Simulation summary

Formula & Symmetry & Case & Functional & Result \\
\hline
YPt$_{2}$Si & #194 & - & r²SCAN+rVV10 & DOS within ~0.2 eV of E$_{F}$ 0.388 states/eV per atom \\
HfTaAl & #194 & - & GGA-PBEsol & DOS within ~0.2 eV of E$_{F}$ 0.372 states/eV per atom; arithmetic mean of the Voigt and Reuss shear moduli 78.23 GPa; VRH-averaged elastic modulus E 200.3 GPa; C11 266.6 GPa; C12 124.7 GPa; C13 59.89 GPa \\
La$_{3}$Mg$_{4}$Sc & #123 & - & LDA & DOS within ~0.2 eV of E$_{F}$ 1.045 states/eV per atom \\
Nb$_{2}$Se$_{3}$ & #11 & +3% [001]/[010] shear strain & HISS & DOS within ~0.2 eV of E$_{F}$ 0.242 states/eV per atom; energy difference ΔE with respect to the unstrained lattice 3.151 meV/atom; shearing stress 1.620 GPa \\
1T-zirconium ditelluride & #164 & [1-100] axis strained uniaxially by -1.6% & MN15-L & DOS within ~0.2 eV of E$_{F}$ 0.265 states/eV per atom; ⟨v$_{F}$⟩ 4.458 10⁵ m/s \\
ZrNiSi3 & Cmmm & at 3 GPa & HISS+SOC & DOS within ~0.2 eV of E$_{F}$ 0.157 states/eV per atom \\
HgI & F-43m & at 0.5 GPa & HSE06+D3(BJ) & DOS within ~0.2 eV of E$_{F}$ 0.641 states/eV per atom; ⟨v$_{F}$⟩ 4.755 10⁵ m/s \\
Cu$_{4}$PdSn & #5 & - & r²SCAN & DOS within ~0.2 eV of E$_{F}$ 0.303 states/eV per atom \\